[HSE06] wurtzite gallium mononitride, Na at the Ga position, charge +1, spin 3/2, about C3v symmetry, nucleus: Ga with 4 N at 1.91 to 1.96 Å, 3.35 Å from the atom with the most spin, mean of 3 alike (remark: the isotropic part lacks core polarization): gallium-69 contact hyperfine constant = -13.2 MHz, b(⁶⁹Ga) (axial hf term, A∥ = a + 2b) = 0.35 MHz